DFT results

α-cristobalite SiO2(101) at a hydroxyl coverage of 4.9 nm⁻² (one OH per silanol Si), reaction O-AlMe2* + Me2NNH2 → O-AlMe(NHNMe2)* + CH4 (co-reactant's ligand exchange; following O-H* + AlMe3 → O-AlMe2* + CH4; the grafted Al is bonded to one O and one OH of the surface), 1.63 nm² supercell by HSE06-D3(BJ)//r2SCAN+rVV10 => calculated E_gap (thin slab, incl. surface states, before reaction) 5.93 eV, highest occupied level of the slab relative to the vacuum level before the reaction -7.30 eV, slab ε_LUMO referenced to the vacuum level (before reaction) -1.37 eV, calculated band gap E_g of the thin slab with surface states at the transition-state geometry 6.26 eV